Computed values

Calculations on the reaction Si-O + H2O → Si-OH + H-O of one molecule with one Si-O bond in H-free amorphous silicon oxycarbide with 9 at.% C (Si₄₂C₁₀O₆₄ model) (pre-reaction complex at a representative 1.63 Å Si–O bond, attacked Si coordinated by 4 O, leaving O by 2 Si at 134° to that bond) with r²SCAN+rVV10 (remark: the glass is a bond-switching model) yield a distance between the attacked Si and the leaving O of 1.64 Å, a Si–O distance (attacked atom to the molecule's O) of 3.03 Å, a separation of the migrating hydrogen from the molecule-derived oxygen of 0.97 Å and a distance between the leaving-group oxygen and the transferring hydrogen of 2.14 Å.
Calculations on the gas-phase reaction NHCHCHNH → NHCHCN + H2 with rev-vdW-DF2//PBE0-D3(BJ) (remark: the same calculation in ωB97M-V missed its lab check on main-group barriers) yield a ΔH‡_298 (single step) of 365.3 kJ mol⁻¹.
With r²SCAN+rVV10//rev-vdW-DF2, we obtain for MoOCl₃ (space group P2₁/c, #14) (remark: not checked against measurements; has imaginary modes; open d shells are described poorly without a U) a ΔG_f at 200 °C (harmonic phonons) relative to solid Mo, O₂(g) at 1 bar and Cl₂(g) at 1 bar of -1.106 eV per atom, a ΔG_f at 300 °C (harmonic phonons) relative to solid Mo, O₂(g) at 1 bar and Cl₂(g) at 1 bar of -1.045 eV per atom and a ΔG_f at 400 °C (harmonic phonons) relative to solid Mo, O₂(g) at 1 bar and Cl₂(g) at 1 bar of -0.985 eV per atom.
With r²SCAN ΔSCF on HSE06 geometries, we obtain for an O atom (bonded to 3 Al at 1.79 to 1.82 Å; 4.4 Å from the defect's centre; 0.8 Å into the amorphous Al2O3 from the interface) at an O vacancy (charge 0; 5.1 Å into the amorphous Al2O3 from the interface) in a stack of amorphous Al₂O₃ film on amorphous InGaZnO₄ (remark: atoms' shifts narrowly missed their lab check; one small model of the interface; the band offset between the layers probably has the wrong sign) an O 1s chemical shift from the average binding energy in the bulk-like region of the amorphous InGaZnO₄ in the absence of the defect of 0.64 eV.